orthorhombic Hf2WTiSi4 (hafnium tungsten titanium silicide) (Pmm2)
functional: DFT-PBEsol
energy of formation: -0.4 eV/atom

monoclinic Cs2SrZn2Se3S (Cm)
functional: rev-vdW-DF2
remark: doubtful: it includes the strain energy of another functional's geometry
energy of formation: -1.2 eV/atom

cubic PdSi2 (palladium silicide) (Fm-3m)
functional: RPA@r2SCAN
energy of formation: -0.1 eV/atom

La3YBi4 (Cmmm)
functional: vdW-DF2
energy of formation: -1.0 eV/atom

tetragonal HfSi3C4 (P-4m2)
functional: DFT-r2SCAN
energy of formation: -0.2 eV/atom

rhombohedral Ga7NP3Bi3 (R3m)
functional: PET-OMat-S (machine-learned potential)
energy of formation: 0.0 eV/atom

rhombohedral BeCd6SeTe6 (R3m)
functional: DFT-r2SCAN
energy of formation: -0.5 eV/atom

hexagonal Ni3In2Bi intermetallic (P-6m2)
functional: revTPSS
remark: doubtful: it includes the strain energy of another functional's geometry
energy of formation: -0.1 eV/atom